Computed values

[DFT (r2SCAN)] CdS4Sr3 (Pmmm): computed band gap = 2.34 eV
[the RPA on the bulk modulus (on r2SCAN's orbitals)] Mg4SSe3 (R3m): B0 (RPA) = 54.4 GPa
[DFT (r2SCAN)] (1 1 1) fluorite-type strontium chloride surface (Fm-3m): VBM depth below vacuum = 7.58 eV
[DFT (r2SCAN)] NiTaV (Amm2): D_calc = 11.71 g cm⁻³, E_compound − E_competing phases = 12 meV per atom, atomization energy per atom = 5.98 eV per atom, DOS at the Fermi level = 0.86 per eV per atom
[DFT (r2SCAN)] La3ScO6 (Ia-3): computed band gap = 2.91 eV
[a learned potential, quasi-harmonic to first order, on a structure that the potential relaxed and DFT didn't] Y2TeS (R3m): direction-averaged linear CTE at room temperature (MLIP) = 10.0 ×10⁻⁶ K⁻¹, linear thermal expansivity α averaged over 300–1000 K with a machine-learned force field = 10.5 ×10⁻⁶ K⁻¹, average Grüneisen parameter at room temperature from a machine-learning potential = 1.59, (∂P/∂T)_V at room temperature from a machine-learned interatomic potential = 2.54 MPa/K, linear thermal expansion coefficient along the a axis at room temperature from a machine-learning potential = 10.1 ×10⁻⁶ K⁻¹, linear thermal expansivity parallel to b at room temperature (machine-learned force field) = 10.1 ×10⁻⁶ K⁻¹
[DFT (r2SCAN)] Ca5Al2Si3O14 (C2/c): atomic volume = 10.4 Å³ per atom
[DFT (r2SCAN)] (2 0 1) Co3Mn5 surface (Cmmm): surface energy = 2.20 J/m2
[derived from r2SCAN and from diffusion Monte Carlo on cohesion (with LDA's fixed nodes)] BeMgTe2 (Pna2_1): DMC atomization energy per unit volume = 0.115 eV/Å³
[DFT (r2SCAN)] CuCrZrSe4 (P4122), (110) surface: surface energy = 0.51 J/m2
[DFT (r2SCAN)] MoO10Sc2Te2 (P2_1/c): ΔEf = -2.29 eV per atom
[DFT (r2SCAN)] zirconium selenite (P2_1/c): atomic volume = 19.6 Å³ per atom
[HSE06, on optB86b-vdW's cells] AlGeTe (R-3m): ΔEg^HSE06 (in-plane strain ε = +1%) = -286 meV
[r2SCAN+U] Li2Mn3F8 (R-3m): ΔEf = -2.96 eV per atom
[diffusion Monte Carlo on cohesion (with LDA's fixed nodes)] SrYScTe4 (Pnma): diffusion Monte Carlo cohesive energy = 4.59 eV per atom
[hybrid DFT (HSE06)] Cu5Li2O14Si4 (P-1): magnetic moment = 0.00 μB/atom
[DFT (r2SCAN)] infinite-layer SrCuO2 (P4/mmm): D_calc = 5.78 g cm⁻³, E_compound − E_competing phases = 9 meV per atom, atomization energy per atom = 4.77 eV per atom; vs lab value: SrCuO2 (Cmcm): density = 5.32 g/cm³ (single crystal, X-ray density)
[r2SCAN+rVV10] (11-20) GaO3Si surface (P-31m): surface energy = 1.44 J/m2
[r2SCAN+rVV10] HfMoP (P-62m): ΔEf = -1.06 eV per atom
[DFT (r2SCAN)] CaLiP (P-6m2): bulk modulus B = 51 GPa
[r2SCAN+rVV10] ZrAsS (P4/nmm), (211) surface: work function Φ = 4.85 eV
[r2SCAN+DMFT at 600 K with a fixed double counting] MnRu3Si8 (C2/m), double counting: fixed, kelvin: 600: magnetic-ion PDOS normalized to the total DOS at the poorer DMFT gap edge (0 when the gap is absent or determined by a wide band) = 0.00 %
[PBEsol+DMFT at 600 K with a fixed double counting, paramagnetic] GeMn3Ti2 (P6_3/mmc): DMFT bandgap Eg in the PM phase = 0.0 eV, mass enhancement m*/m from DFT+DMFT = 2.17, Sommerfeld coefficient γ per formula unit from DMFT = 34.7 mJ/(mol K²), maximum DMFT instantaneous local moment √⟨m_z²⟩ = 2.31 μB, maximum single-axis long-lived local moment of the paramagnetic phase from DMFT = 1.08 μB
[DFT (r2SCAN)] MgAl2O4 spinel (Fd-3m), (100) surface: VBM depth below vacuum = 6.52 eV